Within LAK on r2SCAN geometries, an O atom (bonded to 1 In, 1 Ga and 1 Zn; 2.50 Å from the defect) at an O vacancy holding one H (charge -1; as H on metal; the missing O was bonded to 2 In and 1 Zn; nearest metals Zn at 1.7 Å, In at 1.7 Å, In at 2.3 Å, Zn at 3.2 Å and In at 3.3 Å) in low-density non-crystalline InGaZnO₄ (mass density 5.53 g/cm³) (remark: such values missed their lab check; a learned potential made the glass; metals trap two of the electrons, and in HSE06 such forms are almost never as stable as charge +1) is found to have a nuclear quadrupole coupling constant C_Q of ¹⁷O of 5.22 MHz.